Computed values

Crystal, Space group, Case, Functional, Remark, Result
BiSbTe3, "P2/m, No. 10", "Si_{Bi}, an ordered alloy", r2SCAN+rVV10, -, silicon Bader net charge at a total defect charge of +1 0.73 e; silicon Bader net charge at a total defect charge of -1 0.45 e
rhombohedral YOF, "R-3m, No. 166", Si_{i}, DFT-r2SCAN, this charge state isn't settled, silicon Bader net charge at a total defect charge of -4 -0.70 e
Al8SbAs7, "F-43m, No. 216", "Si_{Al}, an ordered alloy, on the 16e site with 3 As + 1 Sb neighbours at a mean 2.49 Å", DFT-r2SCAN, -, silicon Bader net charge at a total defect charge of +1 0.96 e